Calculated properties

We ran r2SCAN+U on Ag₃Mn(PO₄)₂ (P1̄, #2) and found that its largest spin magnetic moment in an atom-centered sphere is 3.37 Bohr magnetons. When InTi₄Se₈ (F4̄3m, #216) is calculated with r²SCAN, the largest spin magnetic moment in an atom-centered sphere is 0.58 Bohr magnetons and the stabilization energy of the best altermagnetic state over the best competing magnetic state is -46 meV per magnetic atom. We ran r²SCAN on CrMnRu2 (Amm2) and found that its largest spin magnetic moment in an atom-centered sphere is 3.15 Bohr magnetons. When MoF4 (Fmmm) is calculated with r2SCAN+U+rVV10, the largest spin magnetic moment in an atom-centered sphere is 1.03 Bohr magnetons.